* PtRh₂Re (No. 99): PBEsol total magnetic moment per atom 0.00 μ_B/atom
* Sc₅Li₄Po₆Te₄ (No. 164): r²SCAN+rVV10 total magnetic moment per atom 0.00 μ_B/atom
* ZrNBr (R-3m): r²SCAN+D4 total magnetic moment per atom 0.00 μ_B/atom
* GaZn₂LiO₄ (No. 31): r2SCAN total magnetic moment per atom 0.00 μ_B/atom
* Cs₂ZnC₂O₆ (No. 122): r2SCAN total magnetic moment per atom 0.00 μ_B/atom
* ZnCu₂SiSe₄ (No. 62): r²SCAN+rVV10 total magnetic moment per atom 0.00 μ_B/atom
* ZrGe₂ (No. 63): r2SCAN total magnetic moment per atom 0.00 μ_B/atom
* Dy₃CaNa₅Cl₁₆ (No. 3): r²SCAN+rVV10 (remark: 4f moments left out) total magnetic moment per atom 0.00 μ_B/atom
* CsGeF₃ (No. 160): r²SCAN+rVV10 total magnetic moment per atom 0.00 μ_B/atom
* PtSrBaTe (No. 216): r²SCAN+rVV10 total magnetic moment per atom 0.00 μ_B/atom
* AgBiCr2O8 (I-4): r²SCAN+rVV10 total magnetic moment per atom 0.00 μ_B/atom
* SnLaI (No. 139): r²SCAN+rVV10 total magnetic moment per atom 0.00 μ_B/atom
* Y2RuPd (Fm-3m): r2SCAN total magnetic moment per atom 0.00 μ_B/atom
* Be₃CdSe₄ (No. 121): r²SCAN+rVV10 total magnetic moment per atom 0.00 μ_B/atom
* PbHfSe3 (Pnma): r²SCAN+rVV10 total magnetic moment per atom 0.00 μ_B/atom
* As₂O₃ (No. 33): r2SCAN total magnetic moment per atom 0.00 μ_B/atom